monoclinic AgCuB2O4 (C2, No. 5)
functional: RPA@r²SCAN
energy of mixing from AgBO2 and CuBO2 in the C2/c structure: 24.88 meV/atom